DFT results

missing Si atom near the interface of SiO<sub>2</sub> with Si(001) (model 3), 3.4 Å from interface 1 into the Si, bonded to 4 Si atoms
functional: HSE06
remark: one site in one model
total spin magnetic moment (q = 0): 0.00 Bohr magnetons
minimum silicon–silicon separation across the vacancy in the 0 charge state: 2.79 Å

B1 magnesium oxide, defect pair of a gallium substitutional on magnesium and a sodium substitutional on magnesium, charge -1, spin 1/2, about C2v symmetry, nucleus: O with 4 Mg at 2.02 to 2.12 Å, 1 Ga at 2.09 Å and 1 Na at 2.23 Å, 2.09 Å from the atom with the most spin, mean of 2 alike
functional: r²SCAN on HSE06 geometries
remark: this charge is never the stable one
¹⁷O quadrupole coupling constant: -2.38 MHz
site spin magnetisation (Voronoi-cell integration): 0.071 electrons

CH<sub>3</sub>CCHC(ads) → CH<sub>2</sub>CCHC(ads) + H(ads) on Al/Cu-terminated θ-CuAl<sub>2</sub>(101)
functional: rev-vdW-DF2
remark: not checked against measurements
reaction energy at infinite separation of the adsorbed species: 0.70 eV

amorphous In-Zn oxide (In:Zn = 5:1), In atom (bonded to 6 O; 3.88 Å from the defect) at interstitial H (charge +1; as a hydroxyl; nearest metals In at 2.6 Å, In at 2.8 Å, In at 2.9 Å, In at 2.9 Å and In at 3.1 Å)
functional: r2SCAN
remark: not checked against measurements; a learned potential made the glass; without the cell's charged background, about 0.2 eV higher per unit of positive charge; with the core hole its sign may differ
initial-state indium 1s core-electron binding energy minus its mean value in the film without defects: -0.37 eV
initial-state contribution to the In 1s binding energy shift, referenced to the same atom with no defect present: -0.11 eV

silicon-I, defect pair of a carbon substitutional and an indium substitutional, charge 0, spin 1/2, about Cs symmetry, nucleus: Si with 4 Si at 2.34 to 2.36 Å, 2.34 Å from the atom with the most spin, mean of 2 alike
functional: HSE06
remark: the cell is far too small for this state; the isotropic part lacks core polarization
²⁹Si isotropic hf coupling (A<sub>xx</sub> + A<sub>yy</sub> + A<sub>zz</sub>)/3: -1.49 MHz
²⁹Si dipolar hyperfine coupling T (A∥ = a<sub>iso</sub> + 2T): -4.37 MHz

Co_6 cluster on the clean wurtzite ZnO(10-10) surface, unreacted with the surface
functional: HSE06+D3(BJ)//r²SCAN+rVV10
remark: the same calculation in r2SCAN+rVV10 missed its lab check; a larger cell may hold a lower, longer shape; rests on an intact structure that is metastable against reacting with the surface; the program warned about an electronic state; the flat form isn't level
relative energy of the upright or heaped isomer with respect to the flat-lying isomer: 0.40 eV

bare hexagonal La<sub>2</sub>O<sub>3</sub>(0001), ordered monolayer of the thiol C10H5F17S (R-SH → RS* + H*, R = 1H,1H,2H,2H-perfluorodecyl, H* on a surface anion), grafting density 2.99 molecules/nm², 2 per simulation cell
functional: optB88-vdW on rev-vdW-DF2 geometries
remark: not checked against measurements; includes a rearrangement of the surface
reaction energy per molecule relative to the uncoated surface and gas-phase molecules (negative = favorable): -2.16 eV

hydroxylated anatase TiO<sub>2</sub>(001) surface (4.7 terminal OH/nm²), C atom (in C6H16N2Ti; bonded to 3 H and N; 2.3 Å above the adsorbate-free surface's top heavy atom) of the adsorbed product of the step O-H* + O-Ti(NEtMe)3* → (O)2Ti(NEtMe)2* + HNEtMe (earlier: Ti(NEtMe)4 binds at O-H and loses NEtMe as HNEtMe), at a coverage of 0.78/nm²
functional: r²SCAN on r²SCAN+rVV10 geometries
remark: the real surface's full reconstruction is left out; the product may have lower forms
C Bader charge (ground state): 0.37 e
Bader charge on C in the core-hole state, including the charge of the hole: -0.79 e
number of electrons gained by the adsorbate on core-hole formation from Bader analysis, which overestimates the charge transfer: 0.15

amorphous In-Ga oxide (In:Ga = 2:1), O atom (neighbours Ga at 1.86 Å (which has 4 O), Ga at 1.89 Å (6 O), In at 2.17 Å (6 O)), defect-free, quenched sample 8
functional: HSE06 ΔSCF on r²SCAN geometries
remark: not checked against measurements; a learned potential made the glass
O 1s BE shift vs. mean O BE of the defect-free film: 0.24 eV

bare β-Ga2O3(010), Cl atom (in Cl4Si2; bonded to Si; one of 4 alike) of reacted Si2Cl6 (split into Cl4Si2 (on O) and 2 × Cl (on Ga)), coverage 0.73 per nm²
functional: r²SCAN+rVV10
remark: the surface is metastable, as it has a lower form; other products may be lower
internuclear distance of the chlorine-silicon bond: 2.04 Å
z − z(top heavy atom of the adsorbate-free surface): 4.1 Å

one additional He atom incorporated in an amorphous Ta<sub>36</sub>Si<sub>14</sub>N<sub>50</sub> matrix, mean over cells, most stable site half filled in equilibrium with ideal He gas
functional: r2SCAN
remark: not checked against measurements; a cell of the glass isn't fully settled; the glass itself settled at a site, which makes this unsure; a most stable site has a host atom moved to another place, and a lower one may have been missed; a learned potential made the glass
log10 gas pressure (bar, 25 °C): 18.1
log10 gas pressure (bar, 100 °C): 15.7
log10 gas pressure (bar, 400 °C): 11.3

α-cristobalite SiO2(101) with 4.9 single silanols per nm², reaction O-Y(C5H5)2* + H2O → O-Y(C5H5)(OH)* + CpH (co-reactant's ligand exchange; following O-H* + YCp3 → O-Y(C5H5)2* + CpH; the grafted Y is bonded to one O and one OH of the surface), 1.63 nm² cell
functional: HSE06-D3(BJ)//r²SCAN+rVV10 with a ωB97M-V cluster correction
remark: not checked against measurements; includes a rearrangement of the surface
reactant E<sub>ad</sub> (negative for exothermic adsorption): -1.01 eV

corundum (aluminum oxide), nitrogen at an interstitial site, spin-polarized, total moment 1 μB at charge state 0 and 0 μB at charge state -1, not the lowest-energy structure but a metastable one at charge state -1
functional: HSE06 + one-dimensional multiphonon theory
remark: such values missed their lab check badly, and real capture can be far faster
electron trapping cross-section at room temperature, direct multiphonon mechanism, trap charge 0 before capture: 1.9e-23 cm²
electron trapping cross-section at 150 K, direct multiphonon mechanism, trap charge 0 before capture: 8.4e-24 cm²
electron trapping cross-section at 450 K, direct multiphonon mechanism, trap charge 0 before capture: 9.8e-23 cm²
C<sub>n</sub> (300 K, direct multiphonon capture, defect charge q = 0 before capture): 3.6e-16 cm³/s
thermal activation energy of σ<sub>n</sub> near 300 K, electron capture at q = 0: 0.07 eV

W-doped cubic SrTiO<sub>3</sub> (Pm-3m) with 12.5% of the Ti sites substituted (2.1×10²¹ cm⁻³), periodically doped with neutral impurities, r2SCAN cell parameters from before doping
functional: r2SCAN
remark: the same calculation in HSE06 missed its lab check
relative SOC correction to m<sub>opt</sub> for the undoped host with rigid bands at the same electron concentration n: 0.0 %

the reaction ZrI4(g) + 2 SiHCl3(g) + 4 H2(g) → ZrSi2(s) + 6 HCl(g) + 4 HI(g)
functional: RPBE//rev-vdW-DF2
remark: this method missed its lab check, putting depositions too far uphill
ΔE<sub>el</sub> for the reaction: 7.45 eV
free energy of reaction, ΔG<sub>r</sub>, at 200 °C and a partial pressure of 1 bar for each gas: 5.34 eV
free energy of reaction, ΔG<sub>r</sub>, at 300 °C and a partial pressure of 1 bar for each gas: 4.93 eV
free energy of reaction, ΔG<sub>r</sub>, at 400 °C and a partial pressure of 1 bar for each gas: 4.52 eV

bare CoSi2(111), ending in a Si-Co-Si trilayer, ordered monolayer of the thiol C12H26S (R-SH → RS* + ½ H2, R = dodecyl)
functional: rev-vdW-DF2
remark: this kind of calculation missed its lab check
optimal packing density among 3.28, 4.1 and 5.47 (lowest energy per molecule): 3.28 molecules/nm²

polar orthorhombic (Pca21) ZrO<sub>2</sub> with Y on 3.12% of the cation sites and H on 1.56% of the anion sites, stress-free, Zr<sub>31</sub>YO<sub>63</sub>H SQS supercell, one configuration
functional: r²SCAN+rVV10
mean Born effective charge on Y atoms: 3.93 e
mean Born effective charge on Zr atoms: 5.36 e
mean Born effective charge on O atoms: -2.68 e
mean Born effective charge on H atoms: -0.96 e

reaction AlH3(N(CH3)3)* → AlH3* + N(CH3)3* on Mo(110) precovered with 2.9 (CH3)3CN per nm², 1.75 nm² of surface per periodic cell
functional: r²SCAN+rVV10//rev-vdW-DF2
remark: the same calculation in rev-vdW-DF2 missed its lab check on clean surfaces' barriers; the clean surface was searched harder than the layer; only an estimate, as no saddle converged; the clean surface's cell may differ in width
ΔE<sub>TS</sub> relative to the clean surface (gas-phase reference for both): 0.78 eV

diamond (carbon), defect pair of a sulfur substitutional and hydrogen at an interstitial site, charge-state-specific ground-state geometry
functional: HSE06
algebraically smallest eigenvalue of P<sub>ij</sub>, the elastic dipole tensor, in the -1 charge state with E<sub>F</sub> at the valence-band edge (positive if the crystal expands): 13.7 eV
intermediate principal value of the elastic dipole tensor (positive = expansive) for charge state -1, Fermi level at the VBM: 22.2 eV
largest principal elastic dipole component, q = -1, Fermi level referenced to and set at the VBM (positive sign for lattice dilation): 63.1 eV

amorphous SiOCN with 11% H (modelled as Si40O40N18C10H14), reaction Si-O + HBr → Si-Br + H-O of one molecule with one Si-O bond, at one 1.62 Å bond picked as typical, with the attacked Si bonded to 3 O and 1 N, and the leaving O to 2 Si at an angle of 120° to the bond
functional: PBE0-D3(BJ) on r²SCAN+rVV10 geometries
remark: the glass is a bond-switching model
calculated supercell bandgap at the Γ point prior to insertion of the molecule: 6.67 eV
calculated Γ-point electronic gap of the cell in the initial state (molecule in place, not yet reacted): 6.66 eV

reaction HCl + GeH(OH)(SiH<sub>3</sub>)<sub>2</sub> → H<sub>2</sub>O + GeHCl(SiH<sub>3</sub>)<sub>2</sub> in aqueous solution, 1 M undissociated species in pure water, implicit solvent only
functional: ωB97M-V/SMD//B3LYP-D4
remark: checked against only a few measurements
Δ<sub>r</sub>G(25 °C): -58.5 kJ mol⁻¹
E<sub>el</sub>(products) − E<sub>el</sub>(reactants): -73.1 kJ mol⁻¹

Ge(001)-(2×1):H surface, apart from the reacting sites, reaction PCl3(g) → PCl2* + Cl* (dissociative adsorption) at the two atoms of one dimer (bare Ge and bare Ge), cell cross-section 2.56 nm² parallel to the surface
functional: r²SCAN+rVV10
remark: not checked against measurements
pre-reaction adsorption energy, negative when bound: -0.91 eV
reaction energy ΔE, separated reactants → product: -2.36 eV

amorphous SiO2 with one OH group to six Si (modelled as Si36O75H6), reaction Si-OH + CH3OH → Si-OCH3 + H2O of one molecule with one Si-OH bond, at one 1.61 Å bond picked as typical, with the attacked Si bonded to 4 O, and the leaving O to 1 H and 1 Si at an angle of 123° to the bond
functional: rev-vdW-DF2 on r²SCAN+rVV10 geometries
remark: the same calculation in r2SCAN+rVV10 missed its lab check on reaction energies; the glass is a bond-switching model
overall reaction energy from the separated molecule and glass to the reacted glass and gaseous by-product (negative if exothermic): 0.10 eV

interstitial In near the interface of amorphous HfO2 on amorphous In3GaZn2O8, 0.7 Å into the amorphous In3GaZn2O8 from interface 1, bonded to 5 O at charge +3, bonded to 1 Hf + 3 O + 1 Zn at charge +1
functional: r2SCAN
remark: one site in one model; the same calculation in HSE06 missed its lab check
effective correlation energy U (negative for negative-U behavior), charge state +2: -0.85 eV